{"compound": "RuV3", "space_group": "#223", "method": "rMS-RPBEl", "formation enthalpy [eV per atom]": -0.30}
{"compound": "Al3Cu2CoCa3Sr3", "space_group": "#8", "method": "HSE03+SOC", "theoretical band-gap energy [eV]": 0.00}
{"compound": "Sn2Pb4S2Te3Se", "space_group": "#5", "method": "r2SCAN", "mean bond length at the Se site for 6-fold coordination [Å]": 3.137, "mean bond length at the Te site for 6-fold coordination [Å]": 3.219}
{"compound": "HfTaCSb", "space_group": "P63mc", "method": "r2SCAN+rVV10", "atomic volume [A^3/atom]": 16.4}
{"compound": "RaBaSe2", "space_group": "#59", "system": "2 + 2 superlattice", "method": "GAM", "formation enthalpy [eV per atom]": -1.70}
{"compound": "RhLaH6", "space_group": "#166", "method": "PBEsol", "lowest zone-center optical phonon frequency (negative if imaginary) [cm⁻¹]": 84.27}
{"compound": "ordered InAs0.6Sb0.4", "space_group": "#160", "method": "PET-MAD-S 1.6+D3(BJ) (machine-learned potential)", "lowest zone-center optical phonon frequency (negative if imaginary) [cm⁻¹]": 27.09}
{"compound": "Cs2NaAlBr3F3", "space_group": "Fmm2", "method": "HSE06", "theoretical band-gap energy [eV]": 5.10}